Simulation summary

| formula | case | theory | median mean free path of heat-carrying phonons [nm] | median phonon group velocity (heat-carrying modes) [km/s] | median phonon scattering time for heat-carrying modes [ps] |
|---|---|---|---|---|---|
| 1T-vanadium dichloride | T/K = 600 | r2SCAN+U+rVV10 | 15 | 2.7 | 4.6 |